compound & case & theory & remark & result \\
\hline
5-layer stack of WS2 in AbA CaC AbA BaB AbA stacking & sites lettered from the bottom, anions in capitals & r2SCAN+rVV10 & not checked against measurements & conduction band minimum relative to the vacuum above (at 0.53 of the way from Γ to K) -4.095 eV; share of the conduction band minimum on layer 1 from the bottom 8 %; share of the conduction band minimum on layer 2 from the bottom 27 %; share of the conduction band minimum on layer 3 from the bottom 30 %; share of the conduction band minimum on layer 4 from the bottom 26 %; share of the conduction band minimum on layer 5 from the bottom 9 % \\
5-layer stack of BN in Ab Bc Cb Ba Ab stacking & sites lettered from the bottom, anions in capitals & r2SCAN+rVV10 & not checked against measurements & conduction band minimum relative to the vacuum above (at M) -1.188 eV; share of the conduction band minimum on layer 1 from the bottom 3 %; share of the conduction band minimum on layer 2 from the bottom 12 %; share of the conduction band minimum on layer 3 from the bottom 28 %; share of the conduction band minimum on layer 4 from the bottom 38 %; share of the conduction band minimum on layer 5 from the bottom 20 % \\
a 5-layer stack of WSe2 in AbA CaC AbA BcB CbC stacking & sites lettered from the bottom, anions in capitals & rev-vdW-DF2 with spin-orbit coupling & not checked against measurements & conduction band minimum relative to the vacuum above (at 0.56 of the way from Γ to K) -4.182 eV; share of the conduction band minimum on layer 1 from the bottom 14 %; share of the conduction band minimum on layer 2 from the bottom 42 %; share of the conduction band minimum on layer 3 from the bottom 30 %; share of the conduction band minimum on layer 4 from the bottom 12 %; share of the conduction band minimum on layer 5 from the bottom 2 % \\